Simulation summary

Within r2SCAN meta-GGA, LaAu6Al (P4/mmm) is found to have a mean La Bader volume of 22.0 Å3, a mean Au Bader volume of 23.0 Å3 and a mean Al Bader volume of 5.5 Å3.

Within r2SCAN meta-GGA, Ba2Cu2ThS5 (C2/m) is found to have an electron m* (∥ b) of 0.50 m₀, a m_e* at 4° from [10−1] of 0.54 m₀ and a m_e* at 22° from the ab-plane normal of 1.3 m₀.

KLiCu2Se2 (P-3m1) was studied in HSE06 hybrid DFT, where its theoretical direct band gap equals 1.49 eV and its theoretical band gap in the presence of spin-orbit coupling equals 1.47 eV.

Na2ThPa2Te6 (C2/m) was studied in r2SCAN+rVV10, where its magnitude of the Th spin magnetic moment with spin-orbit coupling equals 0.18 Bohr magnetons and its magnitude of the Pa spin magnetic moment with spin-orbit coupling equals 1.25 Bohr magnetons.

Within r2SCAN meta-GGA, Ti3Mn4Al (P4/mmm) is found to have a volume per atom of 14.5 Å3/atom.

Within r2SCAN+U, Ca2EuCu2O4Cl2 (I4/mmm) is found to have an electron occupation of the 5d subshell per europium atom of 1.1, an occupied Eu 5d band center relative to the Fermi level of -4.40 eV, an electron occupation of the 4f subshell per europium atom of 6.6, an occupied Eu 4f band center relative to the Fermi level of -0.98 eV, an electron occupation of the 3d subshell per copper atom of 9.4 and an occupied Cu 3d band center relative to the Fermi level of -3.91 eV.

bixbyite-type Tm2S3 was studied in r2SCAN meta-GGA, where its CBM effective mass equals 0.59 m₀.

Within r2SCAN+rVV10, La6P5S (C2/m) is found to have a shear modulus of elasticity of 48.5 GPa, a Young's modulus E of 121 GPa, a Poisson coefficient of 0.25, a density of 5.18 g/cm3, a bulk modulus B of 80.2 GPa and an A_U of 0.79.

Within r2SCAN+U, MgCrSi2O6 (P21/c) is found to have a maximum sphere-projected spin moment of 3.14 Bohr magnetons and an E(best non-AM order) − E(best AM order) of -1.0 meV per magnetic atom.

cubic Laves phase CaRh2 was studied in HSE06 hybrid DFT, where its theoretical VBM–CBM gap equals 0.00 eV. Experiment gives it a band gap of 0 eV (C15, a metal, no gap).

Rb2PdH4 (P42/mnm) was studied in r2SCAN meta-GGA, where its m_n* parallel to the (001) plane equals 1.7 m₀ and its effective mass of electrons along the crystallographic c axis equals 0.58 m₀.

LaCu4Si3 (P4/mmm) was studied in r2SCAN meta-GGA, where its ρ × λ (worst axis) equals 14.5 ×10⁻¹⁶ Ω m².

Within r2SCAN meta-GGA, the 121Sb Mössbauer spectrum of LaSbO4 (I41/a) is found to have a chemical isomer shift of antimony with respect to InSb of 6.52 mm/s, a quadrupolar coupling constant at the Sb nucleus of -3.08 mm/s, a V_zz(Sb) of 7.03 ×10²¹ V/m² and an EFG asymmetry (Sb) of 0.00.

Cs3Y2NpS6 (C2/m) was studied in r2SCAN+rVV10, where its magnitude of the Np spin magnetic moment with spin-orbit coupling equals 3.49 Bohr magnetons.

Li4ZnAl3 (P-4m2) was studied in r2SCAN meta-GGA, where its volume per atom equals 15.3 Å3/atom.

Within r2SCAN meta-GGA, HfAgGe (I4/mmm) is found to have a mean net atomic charge of Hf from Bader analysis of 1.54 e, a mean net atomic charge of Ag from Bader analysis of -0.25 e and a mean net atomic charge of Ge from Bader analysis of -1.28 e.